Calculated properties

* YMg5 [Cmmm]: PET-OMat-S (machine-learned potential) formation enthalpy -0.05 eV atom⁻¹
* HfTi2N [Cmc21]: vdW-DF-C09 (remark: doubtful: it includes the strain energy of another functional's geometry) formation enthalpy -1.17 eV atom⁻¹
* L12 Co3Ta [Pm-3m]: HSE06 (remark: doubtful: it includes the strain energy of another functional's geometry) formation enthalpy 0.21 eV atom⁻¹
* RuCoFeCr [I-4m2], 1/1 SL: GGA-PBEsol (remark: doubtful) formation enthalpy 0.07 eV atom⁻¹
* Ga4TeSeS2 [P3m1], 3/3 SL: r²SCAN+D3(BJ) formation enthalpy -0.63 eV atom⁻¹
* Au2TiSc [Pmm2], 1/1 SL: SevenNet-l3i5 (machine-learned potential) formation enthalpy -0.59 eV atom⁻¹
* HgGeS [Pmmn]: LDA (remark: doubtful: it includes the strain energy of another functional's geometry) formation enthalpy -0.18 eV atom⁻¹
* yttrium diselenide [Immm]: LDA (remark: doubtful: it includes the strain energy of another functional's geometry) formation enthalpy -1.61 eV atom⁻¹
* W2Ti2C3 [C2/m]: GGA-PBEsol formation enthalpy -0.60 eV atom⁻¹
* RhTa6Sb [P-4m2], 2/2 SL: r²SCAN formation enthalpy -0.21 eV atom⁻¹
* Sn2Zr2S5Se2Te [P3m1], 4/4 SL: rev-vdW-DF2 formation enthalpy -0.95 eV atom⁻¹
* CMo2 [P-3m1]: r²SCAN formation enthalpy -0.10 eV atom⁻¹ [measured: CMo2 (hexagonal, P63/mmc): formation enthalpy -11 kcal/mol]
* PdAg2Ba [Cmcm]: vdW-DF2 (remark: doubtful: it includes the strain energy of another functional's geometry) formation enthalpy -0.39 eV atom⁻¹
* β-AuTi3 [Pm-3n]: PET-OMAD-S (machine-learned potential) formation enthalpy -0.41 eV atom⁻¹
* CuNiLa2As2 [P-6m2]: OFR2 formation enthalpy -1.09 eV atom⁻¹
* tantalum diarsenide [C2/m]: MACE-MPA-0 (machine-learned potential) formation enthalpy -0.47 eV atom⁻¹